First-principles data

| compound | symmetry | method | density of states within about 0.4 eV of the Fermi energy [states/eV per atom] |
|---|---|---|---|
| Ti3AlN2 | No. 194 | LDA (VWN) | 0.469 |